r2SCAN+U run on V2MnCdO6 in C2/m, no. 12 finished: energy of formation = -2.18 eV per atom
PBE run on CuCsS in Pnma, no. 62 finished: energy of formation = -0.78 eV per atom
r2SCAN+rVV10 run on Al2CaSe4 in Cccm, no. 66 finished: energy of formation = -1.39 eV per atom
r2SCAN run on MoW3O8 in P1, no. 1, NSP calculation finished: energy of formation = -2.06 eV per atom